formula & space group & case & theory & remark & electron effective mass m* [mₑ] \\
\hline
cadmium chromium sulfide thiospinel & - & (001) biaxial strain, ε = +1.5% & GGA-PBE & - & 0.25 \\
Y2GaInN4 & I-4m2 & - & LDA & - & 0.21 \\
MgZnSn2O6 & Pm & uniaxial strain ε = +1.5% along [010] & vdW-DF & - & 0.18 \\
CaGaSiH & P3m1 & using the CaGaGeH cell parameters & r²SCAN & - & 0.26 \\
InGa3Se3S & P3m1 & - & LDA+SOC & - & 0.10 \\
PbCl2 & Fm-3m & - & GGA-PBEsol & doubtful & 0.45 \\
Mg2Cd3ZnTe6 & C222 & +1% uniaxial strain along [100] & GGA-PBE & - & 0.10 \\
SiCO4 & C2 & - & GGA-PBE & - & 0.60 \\
PbFCl-type bismuth oxide bromide & - & uniaxial strain ε = +1.5% along [100] & LDA & - & 0.38 \\
BaHg2Si2Se7 & Pc & (001) biaxial strain, ε = +1% & GGA-PBE & - & 0.32 \\
Ba3HfTi2O9 & Pmm2 & - & GGA-PBE & - & 0.80 \\
CdHgI4 & C2/m & - & PBE+D3(BJ) & - & 0.45 \\
WMoO6 & P21 & - & GGA-PBEsol & doubtful & 0.46 \\
Cs2SnPbI6 & P4/mmm & - & PW91 & - & 0.11 \\
Cd4S3Se & P3m1 & (0001) biaxial strain, ε = -1% & GGA-PBE & - & 0.10 \\
HfSeS & P-3m1 & +3% biaxial strain in the (0001) plane & r²SCAN+rVV10 & - & 0.61 \\